First-principles data

HSE06 on r2SCAN+rVV10 geometries gives wurtzite Ga<sub>0.75</sub>Sc<sub>0.25</sub>N doped with 12.5% Y on the cation sites (zero stress, single Ga<sub>30</sub>Sc<sub>12</sub>Y<sub>6</sub>N<sub>48</sub> SQS, homogeneous polarization switching via the nonpolar h-BN-like phase) a computed band gap (at the transition state) of 2.53 eV.
PBEsol on r2SCAN+rVV10 geometries gives the P4mm polymorph of PbTiO<sub>3</sub> in the bulk (at -1% biaxial strain in its (001) plane) (remark: not checked against measurements) a computed band gap of 1.71 eV.